Calculated properties

Within HSE06 on r2SCAN geometries, an O atom (bonded to 3 In and 1 Ga; 3.50 Å from the defect) at interstitial H (charge -1; as a hydroxyl; nearest metals Zn at 2.4 Å, Ga at 2.5 Å, In at 2.7 Å, In at 2.7 Å and In at 2.7 Å) in amorphous InGaZnO_x (In/Ga/Zn molar ratio 2/1/3) (remark: such values missed their lab check; a learned potential made the glass; metals trap two of the electrons, and in HSE06 such forms are almost never as stable as charge +1; includes a lasting rearrangement of the glass; the sign means little, as η is near 1) is found to have a C_Q (e²qQ/h) of ¹⁷O of 3.04 MHz.

Within LAK on r2SCAN geometries, an O atom (bonded to 1 In, 1 Ga and 2 Zn; 2.50 Å from the defect) at an O vacancy holding one H (charge +1; as H on metal; the missing O was bonded to 2 Ga and 1 Zn; nearest metals Ga at 1.7 Å, Zn at 1.8 Å, Ga at 2.1 Å, Zn at 3.6 Å and In at 3.6 Å) in InGaZnO4 quenched into the amorphous state at 3 K ps⁻¹ (remark: such values missed their lab check; a learned potential made the glass; includes a lasting rearrangement of the glass) is found to have a C_Q (e²qQ/h) of ¹⁷O of -3.57 MHz.

An O atom (bonded to 2 In and 2 Zn at 1.96 to 2.24 Å) in amorphous InGaZnO_x (In/Ga/Zn molar ratio 2/2/1) (defect-free, melt-quenched sample 8) was studied in HSE06 on r2SCAN geometries (remark: such values missed their lab check; a learned potential made the glass), where its C_Q (e²qQ/h) of ¹⁷O equals 2.95 MHz.

Within DFT-r2SCAN, an O atom (bonded to 4 In; 3.12 Å from the defect) at an O vacancy (charge 0; the missing O was bonded to 2 In and 1 Ga; nearest metals In at 1.6 Å, In at 1.8 Å, In at 2.7 Å, Ga at 2.8 Å and Ga at 3.4 Å) in amorphous InGaZnO_x (In/Ga/Zn molar ratio 2/1/1) (remark: such values missed their lab check; a learned potential made the glass) is found to have a C_Q (e²qQ/h) of ¹⁷O of 1.83 MHz and an electric field gradient asymmetry parameter of 0.76.